Calculated properties

Hf3SnS7Se in P3m1; r2SCAN+D3(BJ); bulk modulus: 38 GPa
rubidium silver arsenide Rb5AgAs2 in R-3m, #166; PBEsol; bulk modulus: 17 GPa
indium bismuth selenide In2BiSe in R-3m, #166; r2SCAN; bulk modulus: 51 GPa
Mn-Co-Pt-Cu compound Mn2CoPt2Cu3 in Amm2, #38; PET-OMat-S (machine-learned potential); bulk modulus: 155 GPa
Cs2RhCl2Br4 in I4/mmm, #139; SevenNet-0 (machine-learned potential); bulk modulus: 9 GPa
Zn2Si2SbPAs2 in C2, #5; PET-OMAD-S (machine-learned potential); bulk modulus: 70 GPa
K2NiF4-type dipotassium manganese tetrafluoride; PBEsol; bulk modulus: 48 GPa
hafnium cobalt germanide Hf2CoGe in P21/m, #11; SevenNet-0 (machine-learned potential) (remark: doubtful: it relaxed to a cell whose proportions differ from the given one's by over 8%); bulk modulus: 133 GPa
CdClI in P21/m; r2SCAN+rVV10; bulk modulus: 18 GPa
Mn-Co-Tl compound MnCo2Tl3 in P4/mmm, #123; MACE-MPA-0 (machine-learned potential); bulk modulus: 84 GPa
Al2PbZrO6 in R3; SevenNet-l3i5+D3(BJ) (machine-learned potential); bulk modulus: 152 GPa
Hg3Zn2Te5 in Cm; Stillinger-Weber (force field); bulk modulus: 46 GPa
TaV2C2 in Immm; PBEsol; bulk modulus: 244 GPa
Rb2AgCl in Cmcm; PBEsol; bulk modulus: 12 GPa
Mn-Fe-Pt compound Mn2Fe5Pt in P4mm, #99; PET-OMat-S (machine-learned potential); bulk modulus: 117 GPa
titanium molybdenum carbide Ti3MoC4 in I4/mmm, #139; PBEsol; bulk modulus: 297 GPa
ruthenium gallium fluoride RuGaF6 in R-3, #148; r2SCAN; bulk modulus: 48 GPa
La2Sb4O8BrCl in I4/mmm, #139; PBEsol; bulk modulus: 76 GPa
Sc-Fe-Al-Ga compound Sc2FeAl4Ga2 in I4/mmm, #139; HSE06; bulk modulus: 95 GPa
TlSiP in R3m, #160; PET-OMat-S (machine-learned potential); bulk modulus: 55 GPa
cesium silver cobalt chloride Cs2AgCoCl6 in P-3m1, #164; LDA; bulk modulus: 16 GPa
Nb-Pt-Ni compound NbPt2Ni in I4/mmm, #139; HISS; bulk modulus: 284 GPa
Co-Pd-Ni compound CoPd2Ni5 in Cmmm, #65; PET-OMat-S (machine-learned potential); bulk modulus: 179 GPa
vanadium tungsten silicide V2WSi6 in C222, #21; HSE06; bulk modulus: 214 GPa